DFT results

* NbTaCN [P3m1]: PET-OMat-S (machine-learned potential) E_f -0.76 eV/atom
* GeSi2O6 [C222]: DFT-PBEsol calculated Eg^dir 4.649 eV
* SnPb₄Se₅ [I4/mmm], +1.2% biaxial strain in the (001) plane: DFT-PBEsol out-of-plane strain ε⊥ for the (001) orientation -0.211 %
* Zr₂SnBaO₆ [P4/mmm], on the lattice of PbSnZr2O6: HSE06@PBE calculated band gap 4.29 eV